compound; space group; system; functional; volume per atom [A^3/atom]
Ag3Cu3Al2; Pm; -; PET-OMat-S (machine-learned potential); 14.8
ordered Sn₀.₇Si₀.₃; Imm2, No. 44; -1% biaxial strain parallel to (001); PBEsol; 23.8
Mn₃Fe₉Co₄; Pmmm, No. 47; -1.5% [001] uniaxial strain; PBE; 11.4
Ti₆CN₅; C2/m, No. 12; -; r2SCAN; 9.6